## OsRbCsO2F4 (Cm, #8), (001) in-plane biaxial strain of -3%
DFT-PBEsol results
remark: without LO-TO splitting
highest phonon wavenumber at q = 0 (without LO–TO splitting): 933 1/cm

## RuCu8 (I4/mmm), on the lattice of RuNi8
DFT-PBEsol results
remark: without LO-TO splitting
highest phonon wavenumber at q = 0 (without LO–TO splitting): 283 1/cm

## SnCuPd2 (I4/mmm, #139), (010) in-plane biaxial strain of -4.5%
DFT-r2SCAN results
remark: without LO-TO splitting
highest phonon wavenumber at q = 0 (without LO–TO splitting): 214 1/cm

## Cs2Hg3Sn2S8 (P-1)
DFT-PBEsol results
remark: without LO-TO splitting
highest phonon wavenumber at q = 0 (without LO–TO splitting): 345 1/cm

## BiSb3P4Se4 (P1, #1), lattice fixed to that of BiSb3P4S4
r2SCAN+D3(BJ) results
remark: without LO-TO splitting
highest phonon wavenumber at q = 0 (without LO–TO splitting): 431 1/cm

## InCdSc2 (Fm-3m, #225)
DFT-HSE06 results
remark: without LO-TO splitting
highest phonon wavenumber at q = 0 (without LO–TO splitting): 198 1/cm

## Cd2K3Cl7 (I4/mmm, #139)
DFT-HSE06 results
remark: without LO-TO splitting
highest phonon wavenumber at q = 0 (without LO–TO splitting): 245 1/cm

## dibarium germanate (Ba2GeO4) (Fddd, #70)
DFT-HSE06 results
remark: without LO-TO splitting
highest phonon wavenumber at q = 0 (without LO–TO splitting): 740 1/cm